Computed values

| Crystal | System | Functional | Remark | E<sub>B</sub>(Hf 4f7/2) (adsorbate-free surface E<sub>vac</sub> = 0, calibrated to one experimental line) [eV] |
|---|---|---|---|---|
| (-111)-oriented monoclinic HfO<sub>2</sub> with a hydroxylated surface holding 2.3 terminal OH, 2.3 bridged OH and 2.3 H<sub>2</sub>O per square nanometre | surface Hf atom (bonded to 8 O; 2.2 Å below the adsorbate-free surface's top heavy atom) beside reacted XeF2 (split into Xe (with no bond to the surface) and 2 × F (on Hf)), adsorbed at a surface density of 0.76 × 10¹⁴ per cm² | HSE06 ΔSCF on r2SCAN+rVV10 geometries | its lab check passed, but had no case like this; its calibration, in a metal, may not carry over; other products may be lower; less sure for a transition metal in a compound | 20.95 |